First-principles data

With r2SCAN+rVV10//rev-vdW-DF2, we obtain for the bond-breaking step Al(CH3)2Cl* → Al(CH3)Cl* + CH3* on the Al/Cu-terminated (101) slab of θ-CuAl2 (remark: this method puts whole depositions too far uphill) a reaction energy with each species adsorbed separately of -0.02 eV.
With rev-vdW-DF2, we obtain for the reaction AlH(CH3)2* → Al(CH3)2* + H* on Al-terminated γ-TiAl(110) precovered with 17.5 F per nm² (supercell area of 1.37 nm²) (remark: this method puts whole depositions too far uphill; the surface itself rearranges; an adsorbed state may be short-lived; it may split as it lands; the layer has a lower arrangement that the search missed; the search may have missed a lower arrangement of the layer; may include a further rebuilding of the surface) a reaction energy with each species adsorbed separately of -0.83 eV.